Computed values

| Formula | Space group | System | Functional | Remark | Substitution energy E_sub [eV] |
|---|---|---|---|---|---|
| La2Ni3ZnSi4 | C222 | Mn substituting for Ni (5-fold site), 1 in 9 | MACE-MPA-0 (machine-learned potential) | - | 0.84 |
| CaAgRhH6 | F-43m, No. 216 | In substituting for Ca (In_Ca), substitution level 1/8 | PBEsol | - | 4.06 |
| Rh3CuGa4 | C2/m, No. 12 | Co substituting for Rh (Co_Rh) (12-fold site), substitution level 1/12 | r2SCAN | - | 1.12 |
| Hf3S5Te | P3m1 | Se substituting for Te, 1 in 4 | MACE-MPA-0 (machine-learned potential) | doubtful: it includes the strain energy of another functional's geometry | -0.87 |
| HfTi7N8 | C2/m, No. 12 | vanadium substituting for Ti (site 4 of 4), substitution level 1/21 | HSE06 | doubtful: the cells may differ in a second way, such as a distortion that only some of them made, so their differences needn't come from the stated change | 1.42 |
| scheelite-type SrMoO4 | I41/a, No. 88 | Ti substituting for Mo (Ti_Mo), substitution level 1/4 | MS-PBEl | doubtful: it includes the strain energy of another functional's geometry | 1.87 |
| Pt2PdGe | Fmmm, No. 69 | Ag substituting for Pt (Ag_Pt) (13-fold site), substitution level 1/16 | PET-OMat-S (machine-learned potential) | - | 0.59 |
| CsYbS2 | P63/mmc, No. 194 | P substituting for S (P_S), substitution level 1/16 | r2SCAN | doubtful | 2.87 |
| Hf3NbN4 | R-3m, No. 166 | Ta substituting for Nb (Ta_Nb), substitution level 1/4 | HSE06 | doubtful: it includes the strain energy of another functional's geometry | 0.16 |
| In2CrAlO6 | R3, No. 146 | Hg substituting for Al (Hg_Al), substitution level 1/4 | r2SCAN | - | 8.94 |
| chalcopyrite CuBS2 | - | Hg substituting for Cu (Hg_Cu), substitution level 1/8 | rMS-RPBEl | doubtful: it includes the strain energy of another functional's geometry | 3.08 |
| Cu2GeS3 | Imm2, No. 44 | Te substituting for S (Te_S) (next to 2 Cu and 2 Ge), substitution level 1/15 | r2SCAN | - | 0.82 |
| stannite Cu2ZnSiTe4 | - | Ir substituting for Zn (Ir_Zn), substitution level 1/4 | HSE06 | doubtful: it includes the strain energy of another functional's geometry | 2.55 |
| B2 IrAl | - | Pt substituting for Ir (Pt_Ir), substitution level 1/16 | PBEsol | - | 0.45 |
| CaLa2CoBi | P2/m, No. 10 | Ce substituting for La (Ce_La), substitution level 1/12 | MACE-MPA-0 (machine-learned potential) | - | -0.06 |
| SiO2 | P-1, No. 2 | Pb substituting for Si (Pb_Si) (site 2 of 2), substitution level 1/12 | LAK | doubtful: it includes the strain energy of another functional's geometry | 8.17 |
| ZrSiP2 | P1 | As substituting for P (next to 1 Si), 1 in 14 | HSE06 | - | 0.39 |
| CdGePAs | Cc | Se substituting for P, 1 in 8 | HSE06 | doubtful: it includes the strain energy of another functional's geometry | 0.50 |
| Ta7Mo | P4/mmm, No. 123 | W substituting for Mo (W_Mo), substitution level 1/4 | BEEF-vdW | doubtful: it includes the strain energy of another functional's geometry | 0.12 |
| D019 MoCo3 | P63/mmc, No. 194 | Al substituting for Mo (Al_Mo), substitution level 1/6 | SevenNet-0 (machine-learned potential) | - | -0.22 |
| Hf3Te2 | I4/mmm, No. 139 | Bi substituting for Hf (Bi_Hf) (13-fold site), substitution level 1/15 | rVV10 | - | 1.27 |
| Ta3PbS6 | P63/mcm | Nb substituting for Ta (site 1 of 2), 1 in 12 | r2SCAN+rVV10+SOC | - | -0.20 |
| KN2O2SF5 | P21/m, No. 11 | Cl substituting for S (Cl_S), substitution level 1/4 | HSE06+D3(BJ) | - | 8.73 |
| Ti2Rh | I4/mmm, No. 139 | Zn substituting for Rh (Zn_Rh), substitution level 1/9 | HSE06 | - | 2.19 |